DFT results

Crystal	Theory	Zero-phonon line [eV]	Stark dipole along z [D]
3C-SiC:NV⁻ (cap Ge/Ge/Ge, strain ε = (+0.3%, +0.3%, +2%))	VASP (PBE, k-mesh)	0.8515	0.860